compound	case	theory	remark	smallest pseudocubic lattice constant [Å]	intermediate pseudocubic lattice constant [Å]	longest pseudocubic lattice parameter [Å]
tetragonal (P42/nmc) phase of Hf0.5Zr0.5O2 doped with Y on 12.5% of cation sites, with 3.12% of the O sites vacant for charge compensation	stress-free, one quasi-random Hf14Zr14Y4O62 cell	DFT-PBEsol	-	5.099	5.102	5.137
m-phase HfO2 (P21/c) containing scandium at 6.25% and tungsten at 3.12% of all cations	stress-free, one quasi-random Hf29Sc2WO64 cell	r2SCAN+rVV10	not checked against measurements	5.083	5.175	5.255
tetragonal (P42/nmc) ZrO2 with Mg on 3.12% of the cation sites and compensating vacancies on 1.56% of the O sites	clamped to the polar phase's (001) plane at -2% biaxial strain, in its own lowest orientation, one quasi-random Zr31MgO63 cell	DFT-PBEsol	not checked against measurements	4.948	5.103	5.143
Si:HfO2, monoclinic P21/c, with Si on 3.12% of cation sites and uncompensated V_O on 1.56% of O sites	stress-free, one quasi-random Hf31SiO63 cell	r2SCAN+rVV10	not checked against measurements	5.110	5.157	5.289